DFT results

With r²SCAN, we obtain for Li at the Σ5 (310)[001] symmetric tilt grain boundary in fcc Cu (substituting on the most open Cu site, one solute atom per 0.81 nm²) (remark: this method missed its lab check) an impurity segregation energy with respect to the substitutional position in bulk Cu (negative = attractive) of -0.47 eV.